DFT results

Fe(OH)F (R3m) was studied in r²SCAN+rVV10, where its G-modulus equals 16 GPa and its Young's modulus of elasticity equals 45 GPa.
Within r2SCAN, Y3Cu2AuTe6 (P31m) is found to have a G-modulus of 23 GPa and a Young's modulus of elasticity of 59 GPa.
Within r²SCAN+rVV10, YAsO3 (P21/c) is found to have a G-modulus of 32 GPa and a Young's modulus of elasticity of 85 GPa.
Within r2SCAN, Sc4HfTiN6 (C2/m) is found to have a G-modulus of 183 GPa and a Young's modulus of elasticity of 436 GPa.
Hf5Ta7C8 (R3m) was studied in r2SCAN, where its G-modulus equals 176 GPa and its Young's modulus of elasticity equals 427 GPa.
Within r²SCAN+rVV10, Ga7AlSb4As4 (P-42m) is found to have a G-modulus of 40 GPa and a Young's modulus of elasticity of 98 GPa.
Ca2Ru2O7 (Fd-3m) was studied in r2SCAN, where its G-modulus equals 95 GPa and its Young's modulus of elasticity equals 240 GPa.
Within r2SCAN, Sc2MgB6 (Pmma) is found to have a G-modulus of 179 GPa and a Young's modulus of elasticity of 405 GPa.
Within r²SCAN+rVV10, low-pressure Mg3BN3 is found to have a G-modulus of 40 GPa and a Young's modulus of elasticity of 108 GPa.
Within r²SCAN+rVV10, Ca3PbTe4 (Pm-3m) is found to have a G-modulus of 26 GPa and a Young's modulus of elasticity of 65 GPa.
TmCuMgS3 (R3m) was studied in r²SCAN+rVV10, where its G-modulus equals 30 GPa and its Young's modulus of elasticity equals 79 GPa.
Within r2SCAN, ZrPtGe (F-43m) is found to have a G-modulus of 67 GPa and a Young's modulus of elasticity of 175 GPa.
Within r2SCAN, ZrMnCo4Ga2 (R-3m) is found to have a G-modulus of 82 GPa and a Young's modulus of elasticity of 213 GPa.
Within r2SCAN, CaLa(O2)2F (P1) is found to have a G-modulus of 30 GPa and a Young's modulus of elasticity of 81 GPa.
HfTaSb (Pnma) was studied in r2SCAN, where its G-modulus equals 68 GPa and its Young's modulus of elasticity equals 178 GPa.
Mg2Mn(CN2)3 (P63/mcm) was studied in r2SCAN, where its G-modulus equals 32 GPa and its Young's modulus of elasticity equals 88 GPa.